First-principles data

TiAl (space group No. 123), freestanding nanowire (growth direction [110], diameter 0.93 nm), indices of the four-atom cell, 12 atoms per repeat, Al₆Ti₆
functional: r2SCAN
remark: a lower magnetic state may have been missed; magnetic here, unlike the bulk, perhaps spuriously
N(EF): 0.394 states/(eV atom)

pristine (100) face of ZrN, ordered monolayer of the amine C4H11N (R-NH2 → RNH2*, R = butyl), surface density 4.77 molecules per nm², 1 in each cell
functional: rev-vdW-DF2
remark: this kind of calculation missed its lab check; such tilts were far too large
tilt angle of the tails relative to the surface normal: 22 °

Zr(CH3CH(CH2)CH3)Br3 adsorbed on Al-terminated D023-ZrAl3(110)
functional: r2SCAN+rVV10//rev-vdW-DF2
remark: the same calculation in rev-vdW-DF2 missed its lab check
formation energy w.r.t. Zr(s) + HBr(g) + CH₄(g) + H₂(g): -4.27 eV

dissociation of adsorbed SiH₂I₂ into adsorbed SiHI₂ and adsorbed H on Ni-terminated δ-Ni₂Si(100), axes ordered b < a < c, at a PF₃ precoverage of 2.9 nm⁻², slab cell with a surface area of 1.05 nm²
functional: r2SCAN+rVV10//rev-vdW-DF2
remark: not checked against measurements; the layer rearranges into a higher form than its reference, and a lower one may exist; a pose with a barely broken bond is lower; an adsorbate has partly split; an adsorbed state may be short-lived; it may split as it lands
energy of reaction with all species adsorbed separately: -0.30 eV

bare TiSi₂ (001) substrate (C54 phase), surface Ti atom (bonded to 8 Si, and to I and Ti of the adsorbate; level with the adsorbate-free surface's top heavy atom; one of 2 alike) beside intact adsorbed TiI4, areal coverage of 0.64 per square nanometer
functional: r2SCAN ΔSCF on r2SCAN+rVV10 geometries
remark: its lab check passed, but had no case like this; the thin slab distorts; the surface is metastable, as it has a lower form; partly dissociated, with a bond stretched by over 18%; its calibration, in a metal, may not carry over
binding energy of the Ti 2p3/2 photoemission line (zero at the Fermi level, calibrated using one measured line): 453.91 eV

elementary step Al(CH₃)I* → Al(CH₃)* + I* on the Al/Cu-terminated η2-CuAl(001) surface, with cell axes ordered b < c < a
functional: harmonic transition-state theory on rev-vdW-DF2
remark: this method missed its lab check on barriers; the saddle has no imaginary mode on a rigid slab
log10(k1/s⁻¹), forward step, T = 200 °C: 10.2
log10(k1/s⁻¹), forward step, T = 300 °C: 10.6
log10(k1/s⁻¹), forward step, T = 400 °C: 10.9
base-10 logarithm of the per-site reverse rate constant in s⁻¹ at 300 °C and unit coverages: 9.7

amorphous 3:1:1 indium-gallium-zinc oxide, O atom (bonded to 2 In and 1 Ga at 1.83 to 2.14 Å), quenched structure 6, no defects
functional: HSE06 on r2SCAN geometries
remark: such values missed their lab check; a learned potential made the glass
NQCC C_Q for ¹⁷O: 4.38 MHz

ferroelectric orthorhombic HfO₂, Ti on the Hf site, charge -1, spin 1/2, about C1 symmetry, nucleus: O with 2 Hf at 2.01 to 2.10 Å and 1 Ti at 2.11 Å, 2.11 Å from the atom with the most spin
functional: r2SCAN on HSE06 geometries
remark: the electron may be partly the host's own
¹⁷O quadrupolar coupling constant CQ: 1.68 MHz
Voronoi atomic spin population ρ: 0.011 electrons

Al₂O₃/4H-SiC(0001) interface with one nearby Si atom replaced by C, interface 2: Al₂O₃ on C-face 4H-SiC(0001̄), depth in SiC: 0.6 Å, nearest neighbors of site: 4 C
functional: HSE06
remark: one site in one model
total spin magnetization in charge state +1: 1 Bohr magnetons
d_min of the C atom (bond to C, q = +1): 1.320 Å
net atomic charge on the C atom from IAO population analysis, charge state +1: -0.09 e
largest Hirshfeld atomic magnetic moment, on C, in charge state +1: 0.47 Bohr magnetons

sapphire (Al₂O₃), defect pair of C on the Al site and C on the Al site, charge +3, spin 1/2, about C1 symmetry, nucleus: Al with 6 O at 1.83 to 2.00 Å, 1.89 Å from the atom with the most spin
functional: HSE06
remark: the isotropic part lacks core polarization
isotropic component of the aluminum-27 hyperfine interaction: -23.8 MHz
axial part b of the aluminum-27 hyperfine interaction (A∥ = A_iso + 2b): 1.03 MHz

amorphous InGaZnO₄ surface with OH at an areal density of 6.9 nm⁻², C atom (in C6H16N2Zr; bonded to 2 H, N and C; one of 2 alike) of the adsorbed product of the step O-H* + O-Zr(NEtMe)3* → (O)2Zr(NEtMe)2* + HNEtMe (earlier: Zr(NEtMe)4 binds at O-H and loses NEtMe as HNEtMe), areal coverage of 0.86 per square nanometer
functional: PBEsol ΔSCF on r2SCAN+rVV10 geometries
remark: not checked against measurements; one small patch, and a learned potential made the glass; the surface is metastable, as it has a lower form; the product may have lower forms
ΔBE C 1s vs. C bonded to 2 H, N and C in Zr(NEtMe)4(g): -0.57 eV

amorphous Ga-Zn oxide (Ga:Zn = 1:2), O atom (neighbours Ga at 1.89 Å (which has 5 O), Ga at 1.90 Å (3 O), Zn at 1.95 Å (4 O); 2.78 Å from the defect) at an O vacancy (charge +1; the missing O was bonded to 1 Ga and 2 Zn; nearest metals Ga at 1.6 Å, Zn at 1.9 Å, Zn at 2.1 Å, Ga at 2.9 Å and Zn at 3.4 Å)
functional: HSE06 on r2SCAN geometries
remark: a learned potential made the glass; this form is never the stable one in HSE06
s-projected atomic spin population (PAW sphere): 0.007 electrons
p-orbital spin population in the atom's PAW sphere: 0.047 electrons